compound & symmetry & method & result \\
\hline
RbPuTiBr6 & Cc & HSE06 & largest sphere-integrated Pu moment magnitude 4.82 μ_B; largest sphere-integrated Ti moment magnitude 1.62 μ_B \\
orthorhombic CaHf$_2$N$_3$ & Immm, #71 & r2SCAN & volume 14 Å³/atom \\
rhombohedral CaMn$_2$HfO$_6$ & R3, #146 & r2SCAN+U & formation enthalpy -2.8 eV/atom \\
Ho-Fe-Al compound HoFe4Al8 & I4/mmm, tetragonal & r2SCAN & interband ε$_2$ averaged over 800–2500 nm 33 \\
tetragonal CaFe$_2$Al$_2$C & P4/mmm, #123 & r2SCAN & θ$_{CW}$ -389 K \\
Ag6BiF12 & P-1 & HSE06 & computed E$_g$^dir 1.01 eV; computed E$_g$ (with SOC) 0.98 eV \\
orthorhombic ScNiRu & Imma, #74 & r2SCAN & interband contribution to ε$_2$ at 0.5 eV 84; interband contribution to ε$_2$ at 0.75 eV 61; interband contribution to ε$_2$ at 1 eV 52; interband contribution to ε$_2$ at 1.25 eV 43; interband contribution to ε$_2$ at 1.5 eV 39; interband contribution to ε$_2$ at 2 eV 30 \\
orthorhombic Ti$_4$Co$_2$Ge$_5$ & Ibam, #72 & r2SCAN & net spin moment 0.1 Bohr magnetons per atom \\